Calculations on ordered CuAlTe₁.₅Se₀.₅ (C2) with r2SCAN+rVV10 yield a rms displacement along one axis at 298 K (Cu) of 0.127 Å, a rms displacement along one axis at 298 K (Al) of 0.103 Å, a rms displacement along one axis at 298 K (Te) of 0.099 Å and a rms displacement along one axis at 298 K (Se) of 0.099 Å.
With r2SCAN, we obtain for ordered ScIr₂Ga₀.₅Al₀.₅ (P4/mmm) a field gradient Vzz (Ir) of 0.79 ×10²¹ V/m², a field gradient's asymmetry (Ir) of 0.98, a quadrupole coupling size (Ir) of 15.6 MHz and a highest NQR line (Ir) of 8.99 MHz.
With r2SCAN+rVV10, we obtain for PtO2(O2) (C2/m) a rms displacement at 298 K (Pt, a) of 0.053 Å, a rms displacement at 298 K (Pt, b) of 0.052 Å, a rms displacement at 298 K (Pt, c) of 0.112 Å, a rms displacement at 298 K (O, a) of 0.199 Å, a rms displacement at 298 K (O, b) of 0.223 Å and a rms displacement at 298 K (O, c) of 0.172 Å.
Calculations on Fe2CuGa (P4/mmm) with r2SCAN + spin-orbit coupling yield a magnetic anisotropy constant of 0.39 MJ/m³, a magnetic anisotropy energy of 0.059 meV per magnetic atom, a magnetic anisotropy field of 0.80 T, a magnetic hardness parameter of 0.57 and a bound on the energy product of 293 kJ/m³.